{"compound": "CdLi4As2", "space_group": "R-3m", "method": "PBEsol", "ρ [g/cc]": 4.125, "mean nearest-neighbour (NN) spacing [Å]": 2.613, "lattice constant a [Å]": 4.357, "c-axis lattice parameter [Å]": 21.30, "mean distance d_avg of the 14 nearest atoms from the Li site [Å]": 3.061}
{"compound": "Au2Gd2In", "space_group": "P4/mbm", "method": "PBEsol", "ρ [g/cc]": 11.75, "mean nearest-neighbour (NN) spacing [Å]": 2.922, "lattice constant a [Å]": 7.826, "c-axis lattice parameter [Å]": 3.800, "d_avg (Au site to first-shell neighbours) [Å]": 2.843}